Within MACE-MPA-0 (machine-learned potential), TaNbP2 in Imm2 is found to have a wavenumber of the lowest-lying optical phonon at the Brillouin zone centre (negative if imaginary) of 122.4 cm^-1.

In experiments on Al (Fm-3m), the bulk modulus is 76 GPa (fcc, 298 K, from elastic constants). Within EAM (force field), Al in Fm-3m is found to have a bulk modulus K of 75 GPa.

Within SCAN, cubic Li₂PdAl in F-43m, No. 216 is found to have a DOS within ~0.2 eV of E_F of 0.346 states/eV per atom and a ⟨v_F⟩ of 8.898 10⁵ m/s.

Within r2SCAN+D3(BJ), trigonal Ti₄SSe₇ in P3m1, No. 156 is found to have a ρ_calc of 4.948 g cm⁻³, a mean nearest-neighbour (NN) spacing of 2.544 angstrom, a unit-cell parameter a of 3.465 angstrom, a lattice constant c of 25.05 angstrom and a mean distance between the titanium site and the 6 closest atoms of 2.551 angstrom.

Within PBE, Pt2Ni2GeSi3 in Pm (-2% biaxial strain in the (100) plane) is found to have a volume per atom of 13.9 Å³/atom.

Within PBE+D3(BJ), trigonal GaAlP₂ in P3m1, No. 156 (uniaxial strain ∥ [0001]: +0.5%) is found to have a volume per atom of 20.3 Å³/atom.

hexagonal ErMn₆Sn₄Ge₂ in P6/mmm, No. 191 was studied in PBE, where its unit-cell parameter a equals 5.337 angstrom and its lattice constant c equals 8.700 angstrom.

hexagonal W₂MoReS₈ in P-6m2, No. 187 was studied in r2SCAN+D3(BJ), where its unit-cell parameter a equals 3.180 angstrom, its lattice constant c equals 24.55 angstrom, its ρ_calc equals 6.997 g cm⁻³, its mean nearest-neighbour (NN) spacing equals 2.400 angstrom, its minimum distance from Mo to its nearest neighbors equals 2.403 angstrom and its distance from molybdenum to the furthest atom in its first coordination sphere equals 2.403 angstrom.

Within PBE, GaInAsN in R3m (remark: doubtful) is found to have a ⟨v_F⟩ of 3.693 10⁵ m/s.

tetragonal Fe₅B₂Si in I4/mcm, No. 140 (+1.5% strain along [001], no Poisson relaxation) was studied in PBE, where its DOS within ~0.4 eV of E_F equals 0.824 states/eV per atom, its spin polarization near E_F equals -39.99 %, its highest spin magnetic moment among all atomic sites equals 2.165 μ_B, its E_strained − E_unstrained equals 1.736 meV/atom and its uniaxial stress σ (positive in tension) equals 4.210 GPa.

Within PBEsol, Ti2NbVO8 in Immm (-0.8% biaxial strain in the (010) plane) is found to have a distance from titanium to the furthest atom in its first coordination sphere of 1.964 angstrom and a strain along the (010) plane normal of 0.287 %.

Within PBEsol, orthorhombic HfZrTi₂O₈ in Pmm2, No. 25 (+3.6% strain along [001], no Poisson relaxation) is found to have an E_strained − E_unstrained of 10.81 meV/atom and a uniaxial stress σ (positive in tension) of 7.462 GPa.

Within PBE, monoclinic Sc₂AlBN₄ in Pm, No. 6 (fixed Ga₂AlBN₄ cell) (remark: doubtful) is found to have a hole effective mass (harmonic mean over directions) of 1.476 m_0.

Within PBE, Mo2S3 in P21/m (+2.4% biaxial strain in the (100) plane) is found to have a distance from molybdenum to the furthest atom in its first coordination sphere of 2.841 angstrom and a strain along the (100) plane normal of -1.510 %.

hexagonal W₃AlC₂ in P6₃/mmc, No. 194 was studied in LAK, where its DOS within ~0.4 eV of E_F equals 0.636 states/eV per atom.

As measured, GaP (F-43m) has a shear modulus of 56.5 GPa, a Young's modulus of 140 GPa, a Poisson's ratio of 0.31 (single crystal), a Knoop hardness of 945 kgf/mm² (zincblende) and a longitudinal speed of sound of 6.32 km/s (298 K). GaP was studied in PET-MAD-S 1.6 (machine-learned potential), where its G_VRH equals 49.70 GPa, its Hill Young's modulus E_H equals 123.0 GPa, its total-energy difference E − E_Pa-3 equals -186.3 meV/atom, its isotropic Poisson ratio (VRH) equals 0.237, its empirically estimated Vickers hardness equals 7.505 GPa and its v_L (polycrystal) equals 5.909 km/s.